At the r2SCAN level, CaAg3Zn8 (P3m1) shows a closest Zn–Zn contact distance of 2.50 Å, a shortest Ag–Zn bond length of 2.92 Å and a shortest Ca–Zn bond length of 2.99 Å.